DFT results

- interstitial O in amorphous InGaZnO4 (cooled at 3 K/ps), at a site where it rests at charge 0 as a peroxide ion, with O bonded to Zn at 2.08 Å, Ga at 2.20 Å, Zn at 2.21 Å, and O bonded to Ga at 1.93 Å, In at 2.20 Å: HSE06 (remark: a learned potential made the glass; not checked against measurements, and a related check on crystals missed; the RPA puts such levels lower in energy; one site in one model) (0/2-) transition level below the conduction band 0.71 eV